First-principles data

Q: What does PBEsol give for ordered In₀.₅Al₁.₅O₃ in R3 (+2.4% biaxial (0001) strain at constant perpendicular cell length)?
A: The computed minimum direct band gap is 3.320 eV.

Task: estimate the PBE result for In₇P₅As₂ in C2 (ordered C2 structure with 52% unlike-atom pairs).
Answer: computed minimum direct band gap 0.311 eV

Task: estimate the HSEsol result for Pb₃CdS₄ (lead cadmium sulfide) in R3̄m.
Answer: computed minimum direct band gap 1.001 eV

Q: What does PBE+rVV10L give for KMgScN2 in P-4m2 (+1.6% uniaxial strain along [001])?
A: The computed minimum direct band gap is 2.234 eV.

Q: What does PBE0@PBE give for Mo4STe7 in Pm?
A: The computed minimum direct band gap is 1.851 eV.

Task: estimate the HSE06@PBE result for ordered In₀.₅Ga₀.₅P₀.₅As₀.₅ in P3m1 (uniaxial strain ε = -3% along [0001]).
Answer: computed minimum direct band gap 0.841 eV

Task: estimate the PBE0@PBE result for ordered GaP₀.₇₅As₀.₂₅ in Amm2.
Answer: computed minimum direct band gap 2.622 eV

Task: estimate the HSE06@PBE result for ordered Ge₀.₅Si₀.₅O₂ in P2₁.
Answer: computed minimum direct band gap 5.717 eV

Task: estimate the PBE0@PBE result for Pb₂ZrSnO₆ (lead zirconium tin oxide) in P4/mmm.
Answer: computed minimum direct band gap 4.258 eV

Task: estimate the LDA result for Pb₃HgSe₄ (lead mercury selenide) in R3̄m.
Answer: computed minimum direct band gap 0.344 eV

Task: estimate the HSE06 result for a 2D sheet of GST124 (GeSb₂Te₄) (uniaxial Δa/a0 = +4% at fixed transverse dimensions, with a the shortest lattice vector) (remark: doubtful: the step to a band edge, which was taken from another method's bands, may not hold here).
Answer: computed minimum direct band gap 0.519 eV

Q: What does HSE06@PBE give for fluorite-type barium chloride (uniaxial strain ε = +0.75% along [001])?
A: The computed minimum direct band gap is 6.863 eV.

Q: What does PW91 give for Cu2InAlO4 in P-3m1?
A: The computed minimum direct band gap is 1.215 eV.

Task: estimate the LDA+U result for ordered PbHf₀.₅Ti₀.₅O₃ in P4/mmm (at p = 5 GPa).
Answer: computed minimum direct band gap 1.950 eV

Q: What does PBEsol+D3(BJ) give for rutile germanium dioxide (under biaxial strain of +1% in the (001) plane)?
A: The computed minimum direct band gap is 1.481 eV.
When unstrained GeO2 (rutile, P42/mnm) is measured, the band gap is 4.68 eV.

Q: What does HSE06@PBE give for BC₂N in Pmm2 (uniaxial strain ∥ [010]: +4.5%, transverse dimensions constant)?
A: The computed minimum direct band gap is 2.515 eV.